initially bare W(110), after adsorbing 21.2 F per nm², 0.85 nm² cell by rev-vdW-DF2//r2SCAN+rVV10 (remark: a rebuilt layer, which a real surface needn't reach; r2SCAN+rVV10 missed its lab check on level shifts) => surface work function 5.73 eV, ΔWF vs. unmodified surface 0.73 eV
surface reaction CH₂C_ads → CHC_ads + H_ads on CoSi(100), Co/Si termination by harmonic transition-state theory on optB88-vdW//rev-vdW-DF2 (remark: the same calculation in rev-vdW-DF2 missed its lab check on barriers) => log₁₀ of the forward rate constant kf (s⁻¹) at 200 °C 4.5, log₁₀ of the forward rate constant kf (s⁻¹) at 300 °C 6.0, log₁₀ of the forward rate constant kf (s⁻¹) at 400 °C 7.1, log10 of the reverse rate constant in s⁻¹ at 300 °C, per site at unit coverages 9.8
niobium tetrachloride (NbCl₄) in C2/m by r2SCAN+rVV10//rev-vdW-DF2 (remark: on a k-mesh that can miss the band edges) => calculated E_gap 1.23 eV
tetragonal perovskite barium titanium oxide, fluorine interstitial by DD-RSH-CAM (remark: the perfect host is probably unstable at 0 K; a lower state may be missing; the guest may have taken a host atom's site; a further charge may be stable; this method missed its lab check) => highest stable defect charge state 2 e